Relaxed structures from a DFT study of an O vacancy near the interface of Hf0.5Zr0.5O2/SiO2 on Si(001)

They can include metastable forms and reference structures, such as a clean host or a free molecule. Learned potentials proposed many of the starting structures, and made any amorphous part.

A periodic cell (H4Hf17O129Si122Zr16), relaxed in r2SCAN:
288
Lattice="10.8885 0 0 0 10.8885 0 1.0861 -0.355 38.0228" pbc="T T T"
O 2.869 2.715 0.141
O 8.336 8.097 0.212
Si 4.038 3.851 0.295
Si 9.468 9.265 0.281
Si 1.598 1.727 0.408
Si 2.013 7.043 0.383
Si 4.122 9.376 0.435
Si 7.21 6.962 0.507
Si 7.515 1.791 0.572
Si 9.19 3.564 0.614
Si 2.831 0.039 1.615
Si 0.251 8.135 1.552
Si 8.481 0.007 1.724
Si 5.679 2.767 1.661
Si 3.028 5.447 1.729
Si 8.314 5.367 1.805
Si 5.644 8.177 1.762
Si 0.11 2.743 1.86
Si 4.281 1.355 2.983
Si 9.797 6.77 3.005
Si 1.544 9.509 3.008
Si 1.571 4.131 3.083
Si 4.353 6.776 3.139
Si 7.046 9.55 3.065
Si 9.794 1.269 3.202
Si 6.939 4.079 3.171
Si 5.635 -0.002 4.396
Si 2.939 2.708 4.389
Si 8.416 8.135 4.383
Si 2.923 8.159 4.397
Si 8.359 2.675 4.452
Si 5.653 5.435 4.548
Si 0.221 5.459 4.452
Si 0.265 10.805 4.504
Si 1.619 1.334 5.802
Si 6.995 1.325 5.796
Si 4.265 4.042 5.819
Si 9.746 4.053 5.79
Si 1.582 6.808 5.795
Si 7.071 6.798 5.819
Si 4.298 9.505 5.778
Si 9.751 9.459 5.812
Si 8.372 -0.049 7.13
Si 0.224 2.683 7.148
Si 2.962 -0.027 7.176
Si 5.65 2.686 7.157
Si 2.918 5.427 7.151
Si 8.403 5.405 7.18
Si 0.22 8.114 7.182
Si 5.673 8.147 7.154
Si 4.33 1.327 8.542
Si 9.731 1.308 8.495
Si 7.018 4.03 8.522
Si 1.574 4.063 8.512
Si 4.308 6.756 8.509
Si 1.586 9.479 8.522
Si 7.042 9.496 8.524
Si 9.762 6.753 8.555
Si 11.069 -0.075 9.855
Si 5.708 -0.029 9.892
Si 8.365 2.646 9.879
Si 2.966 2.725 9.856
Si 5.657 5.386 9.882
Si 11.106 5.38 9.912
Si 2.965 8.121 9.879
Si 8.384 8.118 9.894
Si 1.578 1.322 11.104
Si 9.704 4.008 11.236
Si 7.011 6.747 11.236
Si 1.601 6.753 11.24
Si 4.372 9.473 11.219
Si 7.045 1.297 11.319
Si 4.331 4.035 11.296
Si 9.72 9.473 11.289
Si 2.979 0.015 12.426
Si 11.09 2.587 12.49
Si 2.977 5.437 12.629
Si 8.335 5.374 12.603
Si 5.713 8.114 12.642
Si 11.119 8.1 12.599
Si 8.348 -0.109 12.727
Si 5.689 2.661 12.693
Si 1.563 3.971 13.782
Si 1.688 9.523 13.766
Si 9.742 6.721 13.938
Si 4.298 1.227 13.961
Si 9.812 1.233 13.975
Si 4.296 6.833 14.039
Si 7.013 4.045 14.088
Si 7.027 9.401 14.186
Si 2.658 2.425 15.123
Si 10.937 5.105 15.116
Si 0.593 0.081 15.213
Si 8.736 2.874 15.225
Si 3.312 8.655 15.204
Si 5.108 10.306 15.266
Si 5.846 5.703 15.379
Si 8.268 7.746 15.474
O 1.581 1.309 15.635
O 9.84 4.005 15.717
O 7.073 6.69 15.83
H 0.798 5.763 16.208
O 8.184 2.077 16.549
O 3.103 3.159 16.504
O 11.309 10.149 16.631
H 5.368 -0.154 16.671
O 2.514 8.432 16.651
O 5.043 5.414 16.777
O 9.015 7.986 16.929
Si 1.405 9.22 17.55
O 6.478 3.566 17.77
Si 7.813 2.683 18.005
Si 2.572 3.272 18.03
O 1.062 3.914 18.066
O 10.084 5.832 18.128
Si 5.297 4.604 18.154
Si 9.853 7.428 18.207
O 11.292 8.178 18.294
O 9.182 3.412 18.511
O 2.26 10.078 18.639
O 2.479 1.82 18.714
O 3.839 4.081 18.698
Si 10.503 4.367 18.705
O 7.268 1.563 19.016
O 5.981 5.49 19.327
Si 2.074 0.521 19.563
O 9.013 7.73 19.592
O 11.355 0.525 19.858
O 6.315 10.119 19.957
O 8.867 -0.083 20.081
Si 7.345 0.48 20.192
O 10.76 4.429 20.29
Si 10.262 -0.099 20.831
Si 6.4 5.279 20.879
O 2.867 0.527 20.961
Si 9.185 8.095 21.151
O 7.861 4.722 21.286
O 10.432 9.171 21.255
Hf 5.883 8.889 21.408
O 5.262 4.289 21.522
O 6.347 6.804 21.477
O 7.177 1.098 21.662
O 3.165 5.863 21.722
O 4.029 8.333 21.889
O 7.885 8.748 21.942
Zr 9.845 4.526 21.994
O 9.455 6.842 22.148
O 2.838 3.223 22.201
Si 3.848 4.482 22.249
O 1.442 7.847 22.247
O 10.469 0.411 22.341
Si 2.908 7.293 22.433
O 5.255 10.434 22.636
Hf 3.163 1.135 22.834
O 11.391 5.208 23.173
Zr 7.622 6.762 23.327
Zr 11.533 9.41 23.29
O 2.486 10.06 23.389
Hf 6.562 0.951 23.566
O 4.909 2.087 23.602
O 1.555 1.783 23.742
O 6.47 5.164 23.838
Hf 10.339 1.769 23.936
O 8.347 2.169 23.91
O 3.793 4.708 23.894
O 8.882 5.047 24.009
O 5.855 7.752 23.989
Hf 1.712 3.877 24.113
O 3.302 7.323 24.097
Zr 4.407 9.317 24.218
O 10.727 -0.174 24.799
Zr 10.44 6.195 24.82
O 8.7 7.619 24.828
O 11.477 7.999 24.776
O 6.283 10.247 24.897
Zr 7.498 3.76 25.041
Hf 5.01 6.046 24.985
O 3.745 0.42 25.095
O 10.954 3.226 25.282
O 6.594 1.787 25.562
O 1.37 5.593 25.565
Zr 4.517 2.35 25.759
O 2.662 3.112 25.874
O 5.576 4.15 25.933
Hf 2.159 7.404 26.104
O 3.732 8.87 26.128
O 6.69 6.404 26.337
O 3.787 6.148 26.561
O 8.641 9.881 26.578
O 9.749 6.134 26.691
Zr 6.84 -0.124 26.794
Hf 8.287 7.715 26.843
Hf 10.556 10.567 26.817
O 1.484 0.911 26.94
O 7.986 3.861 26.952
O 1.286 9.231 26.964
Zr 3.033 10.585 27.005
O 9.941 1.595 27.087
Hf 0.928 2.853 27.176
O 4.714 1.012 27.39
O 6.528 8.914 27.618
Zr 6.492 5.049 27.92
O 1.908 6.979 28.135
O 9.937 8.037 28.137
O 7.295 1.249 28.229
O 10.392 4.047 28.255
Hf 8.887 2.624 28.45
O 2.261 3.839 28.369
O 4.907 3.762 28.456
Zr 3.358 5.562 28.561
O 7.989 6.295 28.615
Hf 9.924 5.976 28.839
O 5.201 6.509 28.917
O 10.612 10.449 28.928
O 2.771 9.822 28.981
Zr 11.692 8.621 29.07
Zr 5.613 1.996 29.247
O 0.881 1.981 29.429
O 7.289 3.573 29.462
Hf 5.782 8.428 29.456
O 5.426 10.566 29.703
O 3.733 1.598 29.945
O 11.059 7.017 30.211
O 9.232 1.974 30.343
Hf 2.339 3.037 30.27
O 2.906 5.16 30.447
O 7.377 8.271 30.464
Hf 3.643 10.464 30.606
Zr 10.872 0.585 30.662
O 9.529 4.764 30.816
O 4.436 8.569 30.98
O 11.751 9.45 30.992
O 5.825 2.611 31.316
Zr 7.904 3.335 31.483
O 1.969 0.945 31.669
O 1.033 3.768 31.719
Si 10.561 4.586 32.038
Si 7.696 8.493 32.031
O 3.475 3.433 32.162
O 7.069 5.044 32.158
Hf 11.146 7.944 32.236
O 2.387 7.293 32.33
O 9.157 7.94 32.309
O 9.863 0.208 32.381
O 7.445 10.049 32.371
Si 4.819 2.675 32.598
Zr 2.499 5.253 32.551
O 7.769 1.794 32.725
O 11.207 5.893 32.72
O 3.199 9.912 32.775
O 6.495 7.692 32.871
Si 8.382 0.334 33.006
O 4.271 1.178 32.957
O 4.726 6.031 33.042
Hf 4.047 8.032 33.038
Si 2.747 0.552 33.064
O 9.756 3.662 33.147
Si 6.372 6.036 33.191
O 5.426 3.384 33.938
O 11.191 8.78 34.036
O 1.922 0.847 34.384
O 2.429 5.269 34.511
O 8.235 0.124 34.625
O 7.18 5.907 34.603
Si 9.979 3.494 34.806
O 3.404 7.688 34.903
O 11.504 2.941 35.155
O 8.789 2.559 35.34
O 9.254 7.517 35.346
O 3.479 2.599 35.418
O 9.634 4.965 35.37
Si 1.95 2.01 35.524
Si 5.106 2.855 35.463
Si 2.442 6.522 35.536
Si 10.75 8.19 35.462
Si 7.804 1.297 35.645
O 6.193 1.63 35.609
Si 8.482 6.11 35.567
O 11.821 7.035 35.834
O 5.434 3.847 36.719
O 10.801 9.262 36.714
O 1.865 1.302 36.982
O 2.875 5.923 36.986
O 8.157 0.818 37.138
O 7.864 6.018 37.067
H 5.865 9.589 37.25
H 10.759 3.632 37.307
O 4.128 7.884 37.982

A periodic cell (H4Hf17O129Si122Zr16, charge +2), relaxed in r2SCAN:
288
Lattice="10.8885 0 0 0 10.8885 0 1.0861 -0.355 38.0228" pbc="T T T"
O 2.867 2.731 0.087
O 8.332 8.105 0.157
Si 4.039 3.86 0.285
Si 9.462 9.273 0.281
Si 1.609 1.735 0.4
Si 2.01 7.056 0.404
Si 4.111 9.385 0.417
Si 7.212 6.97 0.488
Si 7.516 1.801 0.583
Si 9.186 3.573 0.602
Si 2.832 0.05 1.607
Si 0.242 8.149 1.555
Si 8.478 0.015 1.724
Si 5.673 2.778 1.654
Si 3.032 5.456 1.728
Si 5.64 8.187 1.736
Si 0.113 2.757 1.839
Si 8.313 5.381 1.79
Si 4.271 1.373 2.977
Si 9.785 6.786 3.002
Si 1.536 9.531 3.002
Si 1.563 4.146 3.074
Si 4.353 6.796 3.13
Si 7.033 9.56 3.053
Si 9.793 1.289 3.19
Si 6.931 4.099 3.157
Si 5.626 0.016 4.386
Si 2.929 2.726 4.382
Si 8.352 2.697 4.437
Si 0.213 5.477 4.443
Si 2.916 8.18 4.385
Si 8.403 8.153 4.375
Si 5.648 5.455 4.539
Si 0.258 10.828 4.498
Si 1.607 1.358 5.796
Si 6.983 1.35 5.781
Si 4.254 4.067 5.808
Si 9.732 4.077 5.779
Si 1.57 6.833 5.783
Si 7.059 6.822 5.813
Si 4.284 9.529 5.768
Si 9.736 9.484 5.8
Si 8.358 -0.02 7.116
Si 0.21 2.711 7.138
Si 5.638 2.711 7.145
Si 2.905 5.454 7.138
Si 5.657 8.174 7.143
Si 2.949 -0.001 7.168
Si 8.39 5.431 7.171
Si 0.205 8.142 7.169
Si 9.714 1.338 8.482
Si 4.312 1.359 8.531
Si 1.557 4.095 8.499
Si 7 4.06 8.51
Si 4.287 6.789 8.496
Si 9.745 6.786 8.544
Si 1.567 9.509 8.512
Si 7.022 9.53 8.509
Si 11.052 -0.039 9.843
Si 2.946 2.759 9.845
Si 5.686 0.002 9.881
Si 8.348 2.678 9.866
Si 5.635 5.42 9.866
Si 11.091 5.415 9.898
Si 2.943 8.152 9.868
Si 8.365 8.158 9.878
Si 1.556 1.36 11.097
Si 9.688 4.045 11.218
Si 1.579 6.787 11.233
Si 6.981 6.793 11.212
Si 4.342 9.51 11.209
Si 7.021 1.333 11.302
Si 4.305 4.076 11.283
Si 9.7 9.514 11.275
Si 2.95 0.052 12.424
Si 11.073 2.632 12.485
Si 8.314 5.424 12.562
Si 2.953 5.476 12.628
Si 11.096 8.141 12.586
Si 5.678 8.151 12.629
Si 8.326 -0.065 12.711
Si 5.661 2.699 12.67
Si 1.542 4.014 13.792
Si 1.651 9.565 13.771
Si 4.274 1.273 13.949
Si 9.706 6.765 13.912
Si 9.778 1.289 13.963
Si 6.987 4.106 14.037
Si 4.257 6.884 14.044
Si 6.992 9.449 14.158
Si 2.63 2.451 15.124
Si 10.9 5.16 15.098
Si 0.547 0.132 15.203
Si 8.701 2.955 15.181
Si 3.288 8.723 15.213
Si 5.823 5.742 15.348
Si 5.089 10.359 15.254
Si 8.215 7.791 15.427
O 1.551 1.34 15.65
O 9.806 4.065 15.736
O 7.037 6.73 15.842
H 0.744 5.83 16.2
O 8.085 2.187 16.501
O 3.081 3.138 16.542
O 11.246 10.215 16.642
H 5.354 -0.108 16.663
O 2.514 8.557 16.697
O 5.033 5.392 16.755
O 8.968 8.058 16.893
Si 1.348 9.297 17.549
Si 7.776 2.713 17.983
Si 2.517 3.308 18.037
O 6.419 3.582 17.963
O 1.012 3.972 18.051
O 9.997 5.893 18.131
Si 9.809 7.499 18.145
Si 5.222 4.645 18.158
O 11.255 8.214 18.278
O 9.148 3.433 18.509
Si 10.444 4.416 18.629
O 3.762 4.142 18.718
O 2.103 10.156 18.724
O 2.376 1.907 18.827
O 7.346 1.494 18.937
O 5.834 5.598 19.343
O 8.974 7.833 19.554
Si 2.024 0.586 19.653
O 6.34 10.116 19.935
O 8.869 -0.081 20.232
Si 7.345 0.498 20.167
O 11.36 0.655 20.187
O 10.685 4.505 20.25
Si 6.307 5.287 20.85
O 2.939 0.537 20.995
Si 10.223 -0.036 21.051
Si 9.14 8.168 21.101
O 7.797 4.716 21.175
Hf 5.853 8.851 21.316
O 10.416 9.191 21.359
O 5.244 4.239 21.527
O 6.314 6.778 21.532
O 7.11 1.185 21.608
Zr 9.706 4.794 21.849
O 3.155 5.788 21.773
O 4.007 8.297 21.949
O 9.427 6.831 22.026
O 7.841 8.728 21.955
O 2.821 3.168 22.302
Si 3.851 4.415 22.289
O 1.401 7.694 22.304
Si 2.902 7.222 22.466
O 10.306 0.389 22.602
O 5.339 10.328 22.603
Hf 3.068 1.098 22.871
O 11.254 4.791 23.185
Zr 11.484 9.259 23.34
Zr 7.575 6.781 23.382
O 2.395 10.005 23.352
Hf 6.587 0.901 23.501
O 4.9 1.978 23.562
O 1.359 1.812 23.704
O 6.466 5.128 23.821
O 8.515 2.168 23.905
O 3.826 4.634 23.943
O 8.855 5.052 23.951
O 3.317 7.258 24.119
O 5.869 7.705 24.095
Hf 1.801 3.828 24.246
Zr 4.387 9.265 24.17
Hf 10.364 1.49 24.466
O 8.777 7.549 24.829
O 11.482 7.848 24.815
Zr 10.453 6.039 24.89
O 6.189 10.238 24.89
O 10.739 10.475 24.94
O 3.646 0.38 25.021
Zr 7.523 3.717 25.019
Hf 5.04 5.983 25.029
O 11.011 3.221 25.419
O 6.652 1.755 25.466
O 1.457 5.518 25.497
Zr 4.586 2.259 25.709
O 2.716 2.975 25.916
O 5.602 4.072 25.943
Hf 2.205 7.353 26.127
O 3.744 8.839 26.099
O 6.763 6.294 26.32
O 8.531 9.815 26.474
O 3.821 6.1 26.591
O 9.838 6.058 26.745
Zr 6.737 -0.234 26.795
O 9.842 1.412 26.835
Hf 8.298 7.675 26.846
O 1.399 0.798 26.907
O 8.047 3.794 26.913
O 1.341 9.143 26.971
Hf 10.454 10.274 26.966
Zr 2.991 10.539 26.976
O 4.742 0.923 27.312
Hf 1.012 2.745 27.298
O 6.531 8.793 27.602
Zr 6.56 4.968 27.939
O 9.998 8.232 27.927
O 7.286 1.155 28.184
O 1.959 6.921 28.153
O 10.403 3.898 28.253
Hf 8.895 2.451 28.364
O 2.331 3.806 28.373
O 4.966 3.72 28.488
Zr 3.437 5.522 28.606
O 8.068 6.276 28.601
Hf 9.958 5.808 28.864
O 5.29 6.431 28.926
O 2.781 9.796 28.966
O 10.654 10.447 28.986
Zr 0.873 8.562 29.089
Zr 5.648 1.933 29.259
O 0.963 1.929 29.382
O 7.386 3.496 29.401
Hf 5.826 8.369 29.48
O 5.461 10.509 29.66
O 3.774 1.546 29.907
O 11.012 6.986 30.118
O 9.294 1.897 30.273
Hf 2.399 3 30.295
O 7.443 8.249 30.445
O 2.914 5.12 30.454
Hf 3.678 10.41 30.598
Zr 10.933 0.561 30.716
O 9.606 4.701 30.774
O 4.447 8.513 30.944
O 0.912 9.387 30.994
O 5.877 2.571 31.28
Zr 7.967 3.285 31.466
O 2.029 0.908 31.647
O 1.072 3.681 31.728
Si 10.614 4.527 32.029
Si 7.748 8.437 32.026
O 3.541 3.392 32.132
O 7.096 4.988 32.102
O 2.428 7.247 32.332
O 9.205 7.867 32.289
Hf 11.191 7.909 32.283
O 9.905 0.173 32.388
O 7.501 9.989 32.372
Si 4.883 2.633 32.588
Zr 2.562 5.206 32.596
O 7.81 1.735 32.663
O 11.264 5.847 32.668
O 3.247 9.872 32.747
O 6.524 7.629 32.822
O 4.333 1.128 32.906
Si 8.415 0.286 33.018
O 4.755 5.979 33.021
Si 2.808 0.515 33.059
O 9.762 3.631 33.11
Hf 4.086 7.987 33.061
Si 6.409 5.973 33.163
O 5.477 3.353 33.915
O 11.203 8.779 34.027
O 1.963 0.817 34.355
O 2.451 5.249 34.526
O 8.249 0.105 34.623
O 7.226 5.855 34.557
Si 9.997 3.466 34.797
O 3.434 7.65 34.89
O 11.526 2.907 35.094
O 8.789 2.54 35.291
O 9.669 4.949 35.323
O 9.271 7.499 35.297
O 3.502 2.584 35.35
Si 1.977 1.987 35.506
Si 5.129 2.839 35.46
Si 10.753 8.188 35.47
O 6.205 1.604 35.585
Si 8.511 6.087 35.551
Si 2.454 6.506 35.563
Si 7.815 1.28 35.654
O 11.833 7.029 35.789
O 5.45 3.845 36.692
O 10.812 9.263 36.698
O 1.886 1.291 36.954
O 2.869 5.917 37.003
O 7.884 6.005 37.036
O 8.177 0.819 37.136
H 5.842 9.595 37.221
H 10.729 3.617 37.273
O 4.11 7.896 37.956

A periodic cell (H4Hf17O129Si122Zr16, charge +2), relaxed in HSE06:
288
Lattice="10.8885 0 0 0 10.8885 0 1.0861 -0.355 38.0228" pbc="T T T"
O 2.856 2.706 0.111
O 8.33 8.088 0.188
Si 4.026 3.834 0.293
Si 9.458 9.253 0.29
Si 1.599 1.711 0.416
Si 2.007 7.051 0.404
Si 4.107 9.376 0.439
Si 7.208 6.958 0.513
Si 7.507 1.787 0.591
Si 9.175 3.559 0.626
Si 2.83 0.041 1.629
Si 0.243 8.141 1.567
Si 8.477 0.003 1.73
Si 5.668 2.768 1.666
Si 3.028 5.446 1.727
Si 8.312 5.372 1.813
Si 5.638 8.18 1.755
Si 0.109 2.746 1.852
Si 4.271 1.367 2.993
Si 9.788 6.78 3.015
Si 1.534 9.524 3.018
Si 1.563 4.141 3.08
Si 4.349 6.784 3.137
Si 7.036 9.555 3.066
Si 9.79 1.279 3.198
Si 6.927 4.091 3.169
Si 5.634 0.016 4.396
Si 2.933 2.729 4.392
Si 8.356 2.693 4.444
Si 2.921 8.176 4.394
Si 8.411 8.154 4.386
Si 0.221 5.476 4.453
Si 5.651 5.454 4.549
Si 0.261 10.827 4.509
Si 1.613 1.362 5.804
Si 6.99 1.352 5.791
Si 4.259 4.069 5.819
Si 9.739 4.077 5.785
Si 1.578 6.834 5.792
Si 7.065 6.824 5.82
Si 4.292 9.53 5.774
Si 9.743 9.486 5.812
Si 8.371 -0.011 7.125
Si 0.221 2.719 7.145
Si 2.917 5.462 7.147
Si 5.67 8.182 7.15
Si 2.962 0.006 7.172
Si 5.65 2.719 7.152
Si 8.403 5.437 7.176
Si 0.22 8.149 7.177
Si 4.325 1.369 8.536
Si 9.727 1.35 8.49
Si 1.57 4.105 8.505
Si 7.015 4.069 8.516
Si 4.303 6.8 8.503
Si 9.76 6.794 8.549
Si 1.583 9.52 8.517
Si 7.037 9.539 8.516
Si 11.071 -0.024 9.846
Si 2.964 2.774 9.849
Si 5.708 0.021 9.883
Si 8.368 2.696 9.875
Si 5.656 5.435 9.868
Si 11.11 5.43 9.904
Si 2.965 8.171 9.874
Si 8.387 8.171 9.881
Si 1.572 1.379 11.099
Si 9.708 4.067 11.229
Si 1.599 6.808 11.235
Si 7.006 6.807 11.215
Si 4.369 9.533 11.211
Si 7.043 1.353 11.309
Si 4.326 4.094 11.283
Si 9.722 9.53 11.277
Si 2.979 0.081 12.418
Si 11.094 2.654 12.491
Si 2.982 5.502 12.623
Si 8.34 5.451 12.578
Si 5.717 8.179 12.623
Si 11.121 8.163 12.588
Si 8.355 -0.045 12.713
Si 5.688 2.728 12.673
Si 1.569 4.044 13.786
Si 1.685 9.59 13.759
Si 4.299 1.304 13.944
Si 9.733 6.798 13.929
Si 9.8 1.309 13.972
Si 7.015 4.129 14.05
Si 4.3 6.913 14.027
Si 7.032 9.467 14.16
Si 2.66 2.49 15.123
Si 10.922 5.178 15.095
Si 0.59 0.161 15.192
Si 8.723 2.97 15.203
Si 3.335 8.753 15.183
Si 5.126 10.387 15.229
Si 5.866 5.79 15.345
Si 8.262 7.829 15.47
O 1.577 1.38 15.626
O 9.828 4.087 15.726
O 7.082 6.765 15.854
H 0.751 5.837 16.213
O 8.129 2.22 16.547
O 3.089 3.179 16.544
H 5.384 -0.091 16.642
O 11.319 10.25 16.634
O 5.05 5.459 16.739
O 2.584 8.593 16.675
O 9.003 8.101 16.951
Si 1.441 9.351 17.534
O 6.463 3.678 17.925
Si 7.808 2.801 18.005
Si 2.552 3.367 18.044
O 1.052 4.041 18.077
Si 5.255 4.721 18.143
O 10.05 5.993 18.225
Si 9.888 7.602 18.201
O 11.351 8.278 18.274
O 9.178 3.535 18.511
O 3.804 4.204 18.703
Si 10.487 4.492 18.658
O 2.229 10.219 18.681
O 2.43 1.974 18.849
O 7.349 1.655 19.038
O 5.87 5.679 19.322
Si 2.056 0.63 19.628
O 9.146 8.027 19.646
O 6.283 10.23 19.935
O 11.353 0.628 20.006
O 8.833 -0.05 20.182
Si 7.321 0.58 20.199
O 10.722 4.536 20.277
Si 6.319 5.439 20.841
Si 10.179 0.24 20.985
O 2.869 0.584 21.032
O 7.833 4.969 21.219
Si 9.161 8.41 21.189
Hf 5.813 9 21.351
O 5.287 4.365 21.526
O 6.269 6.933 21.504
O 10.334 9.534 21.637
O 7.094 1.165 21.681
O 3.164 5.862 21.724
Zr 9.769 5.018 21.829
O 3.994 8.384 21.913
O 7.794 8.857 21.985
O 9.485 7.057 22.096
O 1.421 7.771 22.213
O 10.153 1.173 22.267
O 2.888 3.225 22.292
Si 3.875 4.501 22.265
Si 2.922 7.292 22.42
O 5.181 10.481 22.662
Hf 3.169 1.147 22.898
O 11.269 4.842 23.173
Zr 7.563 6.863 23.346
Zr 0.69 9.205 23.393
O 2.431 10.042 23.465
Hf 6.526 0.98 23.59
O 1.451 1.845 23.707
O 4.901 2.102 23.673
O 6.473 5.249 23.818
O 3.807 4.771 23.901
O 8.851 5.061 23.89
O 8.362 2.214 23.995
O 3.279 7.346 24.088
O 5.846 7.775 24.083
Hf 10.344 1.642 24.202
Hf 1.856 3.864 24.229
Zr 4.391 9.334 24.237
O 10.586 10.631 24.717
O 11.429 7.83 24.798
Zr 10.397 5.994 24.917
O 8.714 7.505 24.87
O 6.265 10.24 24.891
Zr 7.469 3.778 25
Hf 5.023 6.057 25.021
O 3.732 0.413 25.136
O 10.991 3.272 25.344
O 1.423 5.541 25.501
O 6.581 1.758 25.608
O 2.71 3.026 25.911
O 5.582 4.148 25.854
Zr 4.61 2.311 26.012
Hf 2.165 7.361 26.107
O 3.699 8.832 26.125
O 6.69 6.312 26.365
O 3.765 6.109 26.58
O 8.611 9.764 26.584
O 9.759 6.006 26.732
Zr 6.783 -0.245 26.807
O 1.424 0.826 26.858
O 9.902 1.527 26.932
O 7.986 3.798 26.901
Hf 8.263 7.621 26.896
O 1.232 9.158 26.928
Hf 10.495 10.473 26.866
Zr 2.984 10.515 27.007
Hf 0.952 2.775 27.248
O 4.778 0.727 27.423
O 6.51 8.796 27.631
Zr 6.476 4.896 27.889
O 5.026 3.319 28.118
O 1.906 6.959 28.136
O 7.34 1.087 28.226
O 9.905 7.932 28.162
O 10.383 3.944 28.267
Hf 8.859 2.517 28.402
O 2.315 3.794 28.372
Zr 3.283 5.565 28.591
O 7.957 6.178 28.603
Hf 9.887 5.861 28.91
O 5.19 6.313 28.913
O 10.57 10.394 28.896
O 2.714 9.77 28.966
Zr 11.644 8.544 29.084
Zr 5.663 1.77 29.294
O 0.928 1.896 29.359
O 7.288 3.463 29.427
Hf 5.773 8.286 29.477
O 5.444 10.452 29.746
O 3.747 1.502 29.916
O 11.082 6.921 30.187
O 9.267 1.912 30.28
Hf 2.363 2.955 30.29
O 2.956 5.054 30.447
O 7.367 8.18 30.469
Hf 3.628 10.371 30.601
Zr 10.865 0.532 30.662
O 9.527 4.7 30.813
O 4.383 8.453 30.92
O 11.673 9.379 30.963
O 5.81 2.558 31.287
Zr 7.897 3.28 31.479
O 1.954 0.874 31.634
O 1.03 3.701 31.679
Si 10.564 4.51 32.038
Si 7.711 8.404 32.036
O 3.461 3.345 32.163
O 7.058 4.962 32.153
O 9.868 0.18 32.347
O 2.391 7.204 32.327
O 9.167 7.829 32.27
Hf 11.153 7.869 32.274
O 7.49 9.96 32.366
O 7.767 1.711 32.636
Si 4.816 2.594 32.592
Zr 2.506 5.176 32.588
O 11.226 5.812 32.703
O 3.179 9.838 32.715
O 4.267 1.082 32.885
O 6.493 7.613 32.852
Si 8.39 0.273 33.001
Si 2.739 0.482 33.043
O 4.729 5.965 33.039
O 9.754 3.593 33.128
Hf 4.046 7.953 33.054
Si 6.376 5.958 33.201
O 5.423 3.297 33.918
O 11.157 8.742 34.024
O 1.924 0.787 34.356
O 2.441 5.24 34.511
O 8.232 0.096 34.607
O 7.191 5.847 34.593
Si 9.98 3.437 34.811
O 3.402 7.644 34.882
O 11.506 2.875 35.123
O 8.773 2.511 35.293
O 9.632 4.915 35.339
O 9.252 7.466 35.319
O 3.477 2.53 35.368
Si 1.952 1.943 35.521
Si 5.101 2.792 35.469
Si 10.732 8.158 35.474
O 6.191 1.571 35.589
Si 8.487 6.061 35.577
Si 2.437 6.492 35.554
Si 7.801 1.255 35.656
O 11.815 7.002 35.782
O 5.426 3.799 36.696
O 10.801 9.228 36.705
O 1.877 1.249 36.971
O 2.863 5.925 36.998
O 8.167 0.81 37.142
O 7.875 5.988 37.066
H 5.836 9.59 37.245
H 10.71 3.606 37.297
O 4.108 7.892 37.974
